Computed values

orthorhombic MgCd2SeTe2 in #44, Al on the Cd site (next to 2 Se and 2 Te), substituted fraction x = 1/10 | DFT-HSE06 (remark: doubtful: it includes the strain energy of another functional's geometry) | substitution energy 1.07 eV
chalcopyrite zinc germanium diarsenide, B on the Ge site, substituted fraction x = 1/8 | TM (remark: doubtful: it includes the strain energy of another functional's geometry) | substitution energy 1.03 eV